Computed values

According to r²SCAN on HSE06 geometries, C on N's site next to C on N's site in β-Si3N4 (space group P63/m) (charge -1, spin 1/2, on the N site with 3 Si at a mean 1.73 Å and the N site with 3 Si at a mean 1.73 Å, about C3h symmetry, nucleus: N with 3 Si at 1.73 to 1.76 Å, 2.94 Å from the atom with the most spin, mean of 6 alike) (remark: this charge is never the stable one; in a test radical the isotropic part was over 25% off the all-electron value) has an isotropic hyperfine parameter A<sub>iso</sub> of ¹⁴N of 1.95 MHz and a nitrogen-14 anisotropic hyperfine parameter (A∥ − a)/2 of 0.44 MHz.
According to DD-PBE0 on HSE06 geometries, Fe on Ga's site next to a vacancy of N in wurtzite GaN (space group P63mc) (charge +3, spin 5/2, about C3v symmetry, nucleus: N with 1 Fe at 1.90 Å and 3 Ga at 1.94 to 2.00 Å, 1.9 Å from the atom with the most spin, mean of 3 alike) has an isotropic hyperfine parameter A<sub>iso</sub> of ¹⁴N of 3.54 MHz, a nitrogen-14 anisotropic hyperfine parameter (A∥ − a)/2 of 0.71 MHz, a ¹⁴N quadrupole coupling constant e²qQ/h of -0.81 MHz and a spin density integrated over the atom's Voronoi cell of 0.205 electrons.
According to DD-PBE0 on HSE06 geometries, a substitutional C impurity at the N site (C<sub>N</sub>) in 2H-aluminium nitride (charge +2, spin 1/2, about Cs symmetry, nucleus: N with 4 Al at 1.84 to 1.91 Å, 3.16 Å from the atom with the most spin, mean of 2 alike) (remark: this charge is never the stable one; the ground state is unsure) has an isotropic hyperfine parameter A<sub>iso</sub> of ¹⁴N of 5.74 MHz, a nitrogen-14 anisotropic hyperfine parameter (A∥ − a)/2 of 2.33 MHz and a spin density integrated over the atom's Voronoi cell of 0.042 electrons.